[PBEsol+DMFT] VRe8 in I4/mmm: largest lasting moment of a d shell in the paramagnet = 0.128 μB, largest instantaneous moment of a d shell = 1.737 μB, mass enhancement of the quasiparticles = 1.030
[PBEsol+DMFT] Cs2NaTiCl6 in Fm-3m, at 6 GPa: largest lasting moment of a d shell in the paramagnet = 0.985 μB, largest instantaneous moment of a d shell = 1.395 μB